{"formula": "CaSnZn₂O₄", "sg": "Pmm2", "xc": "MACE-MPA-0 (machine-learned potential)", "volume per atom [Å^3/atom]": 16.9}
{"formula": "Y₂Se₃", "sg": "R3̄c", "xc": "DFT-r2SCAN", "volume per atom [Å^3/atom]": 28.9}
{"formula": "LuWN₃", "sg": "R3c", "xc": "TM", "volume per atom [Å^3/atom]": 12.1}
{"formula": "V₃Cr₂W₃", "sg": "Fmmm", "xc": "MACE-MPA-0 (machine-learned potential)", "volume per atom [Å^3/atom]": 14.2}